Compound & Symmetry & Functional & Heat of formation [eV/atom] \\
\hline
MgPdCd$_2$ & #139 & r2SCAN & -0.37 \\
Cu$_{23}$O$_{12}$ & #164 & r2SCAN+U+rVV10 & -0.55 \\